Formula & Space group & Case & Theory & Remark & Result \\
\hline
lanthanum copper oxide La$_{2}$Cu$_{2}$O$_{5}$ & C2/c, No. 15 & - & r2SCAN & - & theoretical minimum direct band gap 1.07 eV \\
yttrium ruthenium copper phosphide YRuCuP$_{2}$ & P4/nmm, No. 129 & non-spin-polarized & r2SCAN & - & enthalpy of formation -0.9 eV atom⁻¹ \\
NiMn2Cr3O8 & R-3m & - & r2SCAN & the magnetic order is undecided & maximum on-site magnetic moment 3.86 μB; magnetization 0.32 T; absolute value of the spin polarization at E$_{F}$ 65 %; energy of the lowest non-ferromagnetic order relative to the ferromagnetic state -15 meV per magnetic atom \\
lithium chromium germanide LiCrGe & F$\bar{4}$3m, No. 216 & - & PBE & - & net magnetic moment μ 1.0 μB per atom \\
CoMnO2 & P21/c & - & HSE06 & - & maximum on-site magnetic moment 3.98 μB; magnetization 0.00 T; energy of the lowest non-ferromagnetic order relative to the ferromagnetic state -115 meV per magnetic atom \\
europium chromium oxide Eu$_{2}$Cr$_{5}$O$_{10}$ & P$\bar{1}$, No. 2 & - & r²SCAN+U & - & enthalpy of formation -2.6 eV atom⁻¹ \\
Na$_{2}$Al$_{2}$O(BO$_{3}$)$_{2}$ & P$\bar{3}$1c, No. 163 & - & r2SCAN & - & net magnetic moment μ 0.0 μB per atom \\
SrAgSn & P-6m2 & - & r2SCAN & - & net magnetic moment μ 0.0 μB per atom \\
zinc beryllium oxide ZnBeO$_{2}$ & Pmc2$_{1}$, No. 26 & - & PBE & - & average volume per atom 9 Å³/atom \\
rhombohedral barium bismuthate & - & - & r²SCANh & - & net magnetic moment μ 0.0 μB per atom \\
LiRhCl4 & P2/c & - & r2SCAN & - & net magnetic moment μ 0.0 μB per atom \\
TiCoNi2 & P63/mmc & - & r2SCAN & - & maximum on-site magnetic moment 1.10 μB; magnetization 0.22 T; absolute value of the spin polarization at E$_{F}$ 82 %; energy of the lowest non-ferromagnetic order relative to the ferromagnetic state 17 meV per magnetic atom \\